CaAu2Si [Pnma] was studied in r²SCAN, where its mean energy of a set of vacancies equals 0.85 eV.
malayaite (CaSnSiO$_5$) was studied in HSE, where its calculated least direct gap equals 5.46 eV, its calculated band gap with spin-orbit coupling equals 5.35 eV, its density equals 4.51 g/cm³ and its energy above competing phases equals 3 meV/atom. As measured, CaSnSiO5 (C2/c) has a density of 4.3 g/cm³ (malayaite).